Simulation summary

With HSE06 + spin-orbit coupling, we obtain for MgSe/In0.125Al0.875As0.8125Sb0.1875 on InP(110) a valence band lineup (MgSe measured from In0.125Al0.875As0.8125Sb0.1875) of -1.849 eV, a computed energy gap of MgSe of 3.533 eV and a computed energy gap of In0.125Al0.875As0.8125Sb0.1875 of 1.712 eV.

Calculations on NaSb0.25Ta0.75O3/PbTiO3, (001) orientation, at the in-plane lattice constant of NaSb0.25Ta0.75O3 with a dielectric-dependent hybrid + spin-orbit coupling yield a valence band lineup (NaSb0.25Ta0.75O3 measured from PbTiO3) of -1.801 eV, a computed energy gap of NaSb0.25Ta0.75O3 of 4.882 eV and a computed energy gap of PbTiO3 of 2.321 eV.

Calculations on GaSb/In0.3125Ga0.6875As0.3125Sb0.6875, (001) orientation, at the in-plane lattice constant of GaSb with HSE06 + spin-orbit coupling yield a valence band lineup (GaSb measured from In0.3125Ga0.6875As0.3125Sb0.6875) of 0.099 eV and a computed energy gap of GaSb of 0.589 eV.

Calculations on Ge0.90625Si0.09375/Ga0.375Al0.625As, (110) orientation, at the in-plane lattice constant of Ge with HSE06 + spin-orbit coupling yield a valence band lineup (Ge0.90625Si0.09375 measured from Ga0.375Al0.625As) of 0.951 eV, a computed energy gap of Ge0.90625Si0.09375 of 0.749 eV and a computed energy gap of Ga0.375Al0.625As of 1.950 eV.

With a dielectric-dependent hybrid + spin-orbit coupling, we obtain for β-Al0.5In0.5GaO3/β-Al0.25Ga1.75O3 on β-Ga2O3(010) (remark: this method failed a lab check: barrier for holes) a valence band lineup (β-Al0.5In0.5GaO3 measured from β-Al0.25Ga1.75O3) of 0.178 eV.

Calculations on PbSnO3/PbZrO3, (001) orientation, at the in-plane lattice constant of Ba0.5Pb0.5HfO3 with a dielectric-dependent hybrid + spin-orbit coupling yield a valence band lineup (PbSnO3 measured from PbZrO3) of -0.318 eV, a computed energy gap of PbSnO3 of 2.950 eV and a computed energy gap of PbZrO3 of 3.421 eV.

With a dielectric-dependent hybrid + spin-orbit coupling, we obtain for β-Al0.25In0.5Ga1.25O3/β-In0.5Al0.5GaO3, (010) orientation, at the in-plane lattice constant of β-Ga2O3 (remark: this method failed a lab check: barrier for holes) a valence band lineup (β-Al0.25In0.5Ga1.25O3 measured from β-In0.5Al0.5GaO3) of -0.063 eV.

Calculations on Ga0.4375Al0.5625N/Ga0.875Al0.125N, (0001) orientation, at the in-plane lattice constant of GaN with HSE06 + spin-orbit coupling (remark: this method failed a lab check: barrier for holes) yield a valence band lineup (Ga0.4375Al0.5625N measured from Ga0.875Al0.125N) of -0.233 eV.

With a dielectric-dependent hybrid + spin-orbit coupling, we obtain for PbTiO3/LaGaO3, (001) orientation, at the in-plane lattice constant of PbTiO3 a valence band lineup (PbTiO3 measured from LaGaO3) of 1.176 eV, a computed energy gap of PbTiO3 of 2.467 eV and a computed energy gap of LaGaO3 of 5.665 eV.

Calculations on BaTiO3/SrZrO3, (001) orientation, at the in-plane lattice constant of SrZrO3 with a dielectric-dependent hybrid + spin-orbit coupling yield a valence band lineup (BaTiO3 measured from SrZrO3) of 0.964 eV, a computed energy gap of BaTiO3 of 3.009 eV and a computed energy gap of SrZrO3 of 5.925 eV.

Calculations on SrGeO3/SrTiO3, (001) orientation, at the in-plane lattice constant of SrTiO3 with a dielectric-dependent hybrid + spin-orbit coupling yield a valence band lineup (SrGeO3 measured from SrTiO3) of -0.143 eV, a computed energy gap of SrGeO3 of 2.206 eV and a computed energy gap of SrTiO3 of 3.447 eV.

Calculations on K0.5Na0.5Ta0.25Nb0.75O3/SrSnO3 on SrSnO3(001) with a dielectric-dependent hybrid + spin-orbit coupling yield a valence band lineup (K0.5Na0.5Ta0.25Nb0.75O3 measured from SrSnO3) of 0.762 eV, a computed energy gap of K0.5Na0.5Ta0.25Nb0.75O3 of 2.980 eV and a computed energy gap of SrSnO3 of 4.281 eV.